compound, case, method, remark, result
the aqueous cleavage of the Si-O bond of Si(CH3)3-OSi(OH)3 (a cluster model of a silylated oxide or low-k film) by HO2⁻ (keeping its O-O bond), "3 further explicit waters, etchant at 1 mol/L, associative path", ωB97M-V/SMD//B3LYP-D4, this method missed its lab check; the change with temperature is unreliable, ΔG‡ at 80 °C (maximum rise in G from the reactants or any prior minimum) 74.5 kJ mol⁻¹; log10(k_Eyring/s⁻¹) per bond at 80 °C with 1 mol/L etchant 1.9
Si-O bond-breaking reaction between the SiON model cluster Si(NH2)3-OSiH3 and water in aqueous solution, "+3 explicit H2O, pure H2O, associative", ωB97M-V/SMD//B3LYP-D4, "this method missed its lab check; the change with temperature is unreliable; probably overstates the barrier, as another protonated group would leave first", ΔG‡ at 80 °C (maximum rise in G from the reactants or any prior on- or off-path minimum) 81.1 kJ mol⁻¹; log10 of the pseudo-first-order Eyring rate constant per bond in s⁻¹ at 80 °C in pure water 0.9; ΔG‡ at 160 °C (maximum rise in G from the reactants or any prior on- or off-path minimum) 94.4 kJ mol⁻¹; log10 of the pseudo-first-order Eyring rate constant per bond in s⁻¹ at 160 °C in pure water 1.6
the aqueous cleavage of the Ge-H bond of Ge(SiH3)2F-H (a cluster model of SiGe) by F⁻, "3 further explicit waters, etchant at 1 mol/L, associative path", ωB97M-V/SMD//B3LYP-D4, this method missed its lab check; the change with temperature is unreliable; ωB97M-V's barriers for Ge and SiGe are far above those from measured etch rates, ΔG‡ at 80 °C (maximum rise in G from the reactants or any prior minimum) 164.7 kJ mol⁻¹; log10(k_Eyring/s⁻¹) per bond at 80 °C with 1 mol/L etchant -11.5
the aqueous cleavage of the Si-O bond of Si(OSiH3)F2-OSiH3 (a cluster model of SiO2) by HF2⁻ with NH4⁺, "3 further explicit waters, etchant at 1 mol/L, its parts already together, associative path", ωB97M-V/SMD//B3LYP-D4, this method missed its lab check; the change with temperature is unreliable, "ΔG‡ at 80 °C (maximum rise in G from the reactants or any prior minimum) 39.7 kJ mol⁻¹; log₁₀(k_TST/s⁻¹) per bond (80 °C, [preassociated etchant] = 1 M) 7.0"
cleavage of the Si–O bond in Si(OH)2F-OH by aqueous HF2⁻, "3 additional explicit H₂O, etchant at 1 mol L⁻¹, associative reaction path", ωB97M-V/SMD//B3LYP-D4, this method missed its lab check; the change with temperature is unreliable, ΔG‡ at 80 °C (maximum rise in G from the reactants or any prior minimum) 40.2 kJ mol⁻¹; log10(k_Eyring/s⁻¹) per bond at 80 °C with 1 mol/L etchant 6.9
H3PO4-promoted hydrolytic cleavage of the Si–N bond of Si(OSiH3)3-NHSiH3 (a cluster representing silicon oxynitride) in water, "3 additional explicit H₂O, etchant at 1 mol L⁻¹, associative reaction path", ωB97M-V/SMD//B3LYP-D4, this method missed its lab check; the change with temperature is unreliable; ωB97M-V's Si-N barriers are far below those from measured etch rates, ΔG‡ at 80 °C (maximum rise in G from the reactants or any prior minimum) 73.6 kJ mol⁻¹; log10(k_Eyring/s⁻¹) per bond at 80 °C with 1 mol/L etchant 2.0; ΔG‡ at 160 °C (maximum rise in G from the reactants or any prior minimum) 90.7 kJ mol⁻¹; log10(k_Eyring/s⁻¹) per bond at 160 °C with 1 mol/L etchant 2.0
"Si(OSiH3)2(SiH3)-SiH3 + HF2⁻ reaction in water (Si-Si cleavage, cluster model of Si under native SiO_x)", "3 additional explicit H₂O, etchant at 1 mol L⁻¹, associative reaction path", ωB97M-V/SMD//B3LYP-D4, "this method missed its lab check; the change with temperature is unreliable; B3LYP-D4 and ωB97M-V disagree, so the saddle may be misplaced", ΔG‡ at 80 °C (maximum rise in G from the reactants or any prior minimum) 68.1 kJ mol⁻¹; log10(k_Eyring/s⁻¹) per bond at 80 °C with 1 mol/L etchant 2.8
F⁻-induced Si–N bond scission in Si(NH2)(OH)2-NHSiH3 (a cluster representing silicon nitride) in water, "3 additional explicit H₂O, etchant at 1 mol L⁻¹, associative reaction path", ωB97M-V/SMD//B3LYP-D4, this method missed its lab check; the change with temperature is unreliable; ωB97M-V's Si-N barriers are far below those from measured etch rates, ΔG‡ at 80 °C (maximum rise in G from the reactants or any prior minimum) 82.2 kJ mol⁻¹; log10(k_Eyring/s⁻¹) per bond at 80 °C with 1 mol/L etchant 0.7
the aqueous cleavage of the Ge-H bond of GeH(GeH3)2-H (a cluster model of germanium) by HF2⁻, "1 further explicit water, etchant at 1 mol/L, direct path with no adduct", ωB97M-V/SMD//B3LYP-D4, "this method missed its lab check; the change with temperature is unreliable; with so few waters the separated reactants lie too high, so the etchant seems too reactive; ωB97M-V's barriers for Ge and SiGe are far above those from measured etch rates", ΔG‡ at 80 °C (maximum rise in G from the reactants or any prior minimum) 143.4 kJ mol⁻¹; log10(k_Eyring/s⁻¹) per bond at 80 °C with 1 mol/L etchant -8.3
cleavage of the Sc–O bond by aqueous OH⁻ in the Sc(OH)2(H2O)-OSc(OH)2(H2O) cluster model of Sc2O3, "extra explicit H2O: 3, etchant: 1 mol/L, reaction type: hydrolysis", ωB97M-V/SMD//B3LYP-D4, "this method missed its lab check; the change with temperature is unreliable; the metal has fewer neighbors than in many solids, so may react far more easily than its film; the metal may hold too few waters; ωB97M-V's barriers on metals are below measured ones; forms with a further bridge, which can be much lower, were left out", ΔG‡ at 80 °C (maximum rise in G from the reactants or any prior minimum) 56.3 kJ mol⁻¹; log10(k_Eyring/s⁻¹) per bond at 80 °C with 1 mol/L etchant 4.5
the aqueous cleavage of the Si-N bond of Si(SiH3)(NH2)2-NHSiH3 (a cluster model of silicon-rich nitride) by OH⁻, "3 further explicit waters, etchant at 1 mol/L, associative path", ωB97M-V/SMD//B3LYP-D4, this method missed its lab check; the change with temperature is unreliable; ωB97M-V's Si-N barriers are far below those from measured etch rates, ΔG‡ at 80 °C (maximum rise in G from the reactants or any prior minimum) 62.7 kJ mol⁻¹; log10(k_Eyring/s⁻¹) per bond at 80 °C with 1 mol/L etchant 3.6
hydrolysis of the Si-Si bond in SiH(SiH3)F-SiH3 (a cluster model of silicon) in aqueous solution, "+3 explicit H2O, pure H2O, associative", ωB97M-V/SMD//B3LYP-D4, this method missed its lab check; the change with temperature is unreliable, ΔG‡ at 80 °C (maximum rise in G from the reactants or any prior minimum) 99.6 kJ mol⁻¹; log10 of the pseudo-first-order Eyring rate constant per bond in s⁻¹ at 80 °C in pure water -1.9; ΔG‡ at 160 °C (maximum rise in G from the reactants or any prior minimum) 111.8 kJ mol⁻¹; log10 of the pseudo-first-order Eyring rate constant per bond in s⁻¹ at 160 °C in pure water -0.5
aqueous cleavage of the Al-N bond of [Al(OH)3-NH2]⁻ (a cluster model of AlN in an alkali) by HF with H3O⁺, "extra explicit H2O: 3, etchant: 1 mol/L, preassociated, pathway: metal binds incoming ligand first", ωB97M-V/SMD//B3LYP-D4, "this method missed its lab check; the change with temperature is unreliable; the metal has fewer neighbors than in many solids, so may react far more easily than its film; the metal may hold too few waters; ωB97M-V's barriers on metals are below measured ones", "ΔG‡ at 80 °C (maximum rise in G from the reactants or any prior minimum) 27.2 kJ mol⁻¹; log₁₀(k_TST/s⁻¹) per bond (80 °C, [preassociated etchant] = 1 M) 8.8"
aqueous-phase scission of the silicon–oxygen bond in Si(OH)2F-OSiH3 (a molecular model for SiO2) by H2O2 (whose oxygen–oxygen bond stays intact), "3 additional explicit H₂O, etchant at 1 mol L⁻¹, associative reaction path", ωB97M-V/SMD//B3LYP-D4, this method missed its lab check; the change with temperature is unreliable, ΔG‡ at 80 °C (maximum rise in G from the reactants or any prior minimum) 90.1 kJ mol⁻¹; log10(k_Eyring/s⁻¹) per bond at 80 °C with 1 mol/L etchant -0.5
the aqueous cleavage of the Si-Si bond of Si(OH)3-SiH3 (a cluster model of silicon) by H2F3⁻, "3 further explicit waters, etchant at 1 mol/L, associative path", ωB97M-V/SMD//B3LYP-D4, this method missed its lab check; the change with temperature is unreliable, ΔG‡ at 80 °C (maximum rise in G from the reactants or any prior minimum) 61.7 kJ mol⁻¹; log10(k_Eyring/s⁻¹) per bond at 80 °C with 1 mol/L etchant 3.7
the aqueous cleavage of the Si-H bond of SiH(SiH3)2-H (a cluster model of silicon) by water (helped by H3PO4), "3 further explicit waters, etchant at 1 mol/L, direct path with no adduct", ωB97M-V/SMD//B3LYP-D4, this method missed its lab check; the change with temperature is unreliable, ΔG‡ at 80 °C (maximum rise in G from the reactants or any prior minimum) 144.4 kJ mol⁻¹; log10(k_Eyring/s⁻¹) per bond at 80 °C with 1 mol/L etchant -8.5; ΔG‡ at 160 °C (maximum rise in G from the reactants or any prior minimum) 159.9 kJ mol⁻¹; log10(k_Eyring/s⁻¹) per bond at 160 °C with 1 mol/L etchant -6.3
the aqueous cleavage of the Ge-H bond of GeH(GeH3)2-H (a cluster model of germanium) by water (helped by F⁻), "3 further explicit waters, etchant at 1 mol/L, direct path with no adduct", ωB97M-V/SMD//B3LYP-D4, this method missed its lab check; the change with temperature is unreliable; ωB97M-V's barriers for Ge and SiGe are far above those from measured etch rates, ΔG‡ at 80 °C (maximum rise in G from the reactants or any prior minimum) 170.7 kJ mol⁻¹; log10(k_Eyring/s⁻¹) per bond at 80 °C with 1 mol/L etchant -12.4
the aqueous cleavage of the Si-O bond of Si(OH)3-OSiH3 (a cluster model of SiO2) by HF with H3O⁺, "3 further explicit waters, etchant at 1 mol/L, its parts already together, associative path", ωB97M-V/SMD//B3LYP-D4, this method missed its lab check; the change with temperature is unreliable, "ΔG‡ at 80 °C (maximum rise in G from the reactants or any prior minimum) 74.2 kJ mol⁻¹; log₁₀(k_TST/s⁻¹) per bond (80 °C, [preassociated etchant] = 1 M) 1.9"
breaking of the silicon-hydrogen bond in SiH(GeH3)F-H (a molecular model of SiGe) by the F⁻ ion in water, "3 additional explicit H₂O, etchant at 1 mol L⁻¹, associative reaction path", ωB97M-V/SMD//B3LYP-D4, this method missed its lab check; the change with temperature is unreliable, ΔG‡ at 80 °C (maximum rise in G from the reactants or any prior minimum) 105.0 kJ mol⁻¹; log10(k_Eyring/s⁻¹) per bond at 80 °C with 1 mol/L etchant -2.7
aqueous cleavage of the Si-O bond of Si(CH3)3-OSi(OH)3 (a cluster model of a silylated oxide or low-k film) by water (helped by H3PO4), "microsolvated by 3 additional H2O, c(etchant) = 1 mol/L, direct path without an adduct", ωB97M-V/SMD//B3LYP-D4, this method missed its lab check; the change with temperature is unreliable, ΔG‡ at 80 °C (maximum rise in G from the reactants or any prior minimum) 106.1 kJ mol⁻¹; log10(k_Eyring/s⁻¹) per bond at 80 °C with 1 mol/L etchant -2.8; ΔG‡ at 160 °C (maximum rise in G from the reactants or any prior minimum) 123.5 kJ mol⁻¹; log10(k_Eyring/s⁻¹) per bond at 160 °C with 1 mol/L etchant -1.9
reaction in which the F⁻ anion splits the Si–O bond of Si(OH)3–OSn(OH)3 (a cluster model of tin silicate) in water, "3 additional explicit H₂O, etchant at 1 mol L⁻¹, associative reaction path", ωB97M-V/SMD//B3LYP-D4, "this method missed its lab check; the change with temperature is unreliable; the metal has fewer neighbors than in many solids, so may react far more easily than its film; the metal may hold too few waters; forms with a further bridge, which can be much lower, were left out", ΔG‡ at 80 °C (maximum rise in G from the reactants or any prior minimum) 62.8 kJ mol⁻¹; log10(k_Eyring/s⁻¹) per bond at 80 °C with 1 mol/L etchant 3.6
cleavage of the Si–O bond by aqueous HF2⁻ in the Si(OSiH3)(OH)2-OH cluster model of SiO2, "3 additional explicit H₂O, etchant at 1 mol L⁻¹, associative reaction path", ωB97M-V/SMD//B3LYP-D4, this method missed its lab check; the change with temperature is unreliable, ΔG‡ at 80 °C (maximum rise in G from the reactants or any prior minimum) 57.6 kJ mol⁻¹; log10(k_Eyring/s⁻¹) per bond at 80 °C with 1 mol/L etchant 4.3
aqueous cleavage of the Ti-O bond of Ti(OH)3-OSi(OH)3 (a cluster model of a silicate of Ti) by acid hydrolysis with H3O⁺, "extra explicit H2O: 3, etchant: 1 mol/L, reaction type: hydrolysis", ωB97M-V/SMD//B3LYP-D4, "this method missed its lab check; the change with temperature is unreliable; the metal has fewer neighbors than in many solids, so may react far more easily than its film; the metal may hold too few waters; ωB97M-V's barriers on metals are below measured ones; forms with a further bridge, which can be much lower, were left out", ΔG‡ at 80 °C (maximum rise in G from the reactants or any prior minimum) 44.9 kJ mol⁻¹; log10(k_Eyring/s⁻¹) per bond at 80 °C with 1 mol/L etchant 6.2; ΔG‡ at 160 °C (maximum rise in G from the reactants or any prior minimum) 62.9 kJ mol⁻¹; log10(k_Eyring/s⁻¹) per bond at 160 °C with 1 mol/L etchant 5.4
"aqueous cleavage of the Sn-O bond of Sn(OH)3-OZn(OH)(H2O)2 (a cluster model of an oxide of In, Ga, Zn or Sn, such as IGZO or ITO) by acid hydrolysis with H3O⁺", "extra explicit H2O: 3, etchant: 1 mol/L, reaction type: hydrolysis", ωB97M-V/SMD//B3LYP-D4, "this method missed its lab check; the change with temperature is unreliable; the metal has fewer neighbors than in many solids, so may react far more easily than its film; the metal may hold too few waters; ωB97M-V's barriers on metals are below measured ones; forms with a further bridge, which can be much lower, were left out", ΔG‡ at 80 °C (maximum rise in G from the reactants or any prior minimum) 76.8 kJ mol⁻¹; log10(k_Eyring/s⁻¹) per bond at 80 °C with 1 mol/L etchant 1.5; ΔG‡ at 160 °C (maximum rise in G from the reactants or any prior minimum) 78.1 kJ mol⁻¹; log10(k_Eyring/s⁻¹) per bond at 160 °C with 1 mol/L etchant 3.5